Computed values

| formula | space group | system | method | calculated energy band gap [eV] |
|---|---|---|---|---|
| YInSSe | R3m | - | HSE | 1.19 |
| tetragonal CoAl3 | P4/mmm | in the unit cell of TiAl3 | AM05 | 0.00 |
| cubic Ca4TeO3 | Pm-3m | - | DD-RSH-CAM | 4.32 |
| rhombohedral MgZnTe2 | R3m | +1.5% (0001) biaxial strain, out-of-plane dimension fixed | DD-r2SCANH | 2.43 |